compound	symmetry	functional	result
Mo3 Ti2 V2	R-3m, rhombohedral	DFT (r2SCAN)	first-neighbor distance r(Mo–Mo) 2.66 angstrom; NN Ti–V separation 2.67 angstrom; NN V–Mo separation 2.68 angstrom
Y2CoIr3Si4	P-4m2	DFT (r2SCAN)	NN Co–Si separation 2.38 angstrom; NN Ir–Si separation 2.38 angstrom; NN Y–Ir separation 3.10 angstrom
Na2MoReO6	P21/c	r²SCAN+U	NN Re–O separation 1.88 angstrom; NN Mo–O separation 2.03 angstrom; NN Na–O separation 2.40 angstrom
Mg5 Rh2	R-3m, rhombohedral	DFT (r2SCAN)	NN Mg–Rh separation 2.64 angstrom; first-neighbor distance r(Mg–Mg) 2.84 angstrom